Computed values

| Formula | System | Theory | Remark | Ground-state intrinsic atomic orbital (IAO) charge on the gallium atom [e] |
|---|---|---|---|---|
| pseudomorphic Al0.25Ga0.75N on GaN(0001) | Ga atom (bonded to 3 N at 1.94 Å; 2.0 Å from the defect's centre; 3.5 Å into the Al0.25Ga0.75N from the interface at the N face (000-1) of GaN) at an N vacancy (charge +1; 4.1 Å into the Al0.25Ga0.75N from the interface at the N face (000-1) of GaN) in a stack | HSE06 hybrid DFT | one small model of the interface; the alloy is an ordered stand-in | 0.68 |